We ran r²SCAN on CsRbNa2Cd2O4 (C2) and found that its smallest first-neighbour distance of cadmium is 2.209 Å and its d<sub>max</sub> from Cd to its first coordination shell is 2.255 Å.

When GaCdAgTe<sub>2</sub>Se (Cc) is calculated with HSE, the smallest first-neighbour distance of cadmium is 2.678 Å and the d<sub>max</sub> from Cd to its first coordination shell is 2.882 Å.

We ran r²SCAN on Zn<sub>6</sub>HgCdTe<sub>8</sub> (Cm) and found that its smallest first-neighbour distance of cadmium is 2.779 Å and its d<sub>max</sub> from Cd to its first coordination shell is 2.818 Å.

We ran r²SCAN on Cd<sub>4</sub>KRbCs<sub>2</sub>P<sub>4</sub> (C2/m) and found that its smallest first-neighbour distance of cadmium is 2.545 Å and its d<sub>max</sub> from Cd to its first coordination shell is 2.561 Å.